[PBEsol ΔSCF on r2SCAN+rVV10 geometries] bare monoclinic ZrO2(-111), surface Zr atom (bonded to 6 O, and to F of the adsorbate; 1.1 Å below the adsorbate-free surface's top heavy atom; one of 2 alike) beside intact adsorbed hexafluorobutadiene, coverage 0.75 per nm² (remark: its lab check passed, but had no case like this; at best metastable, as a reacted form is lower; less sure for a transition metal in a compound): E_B(Zr 3d5/2) − E_B(substrate Zr 3d5/2) = 0.12 eV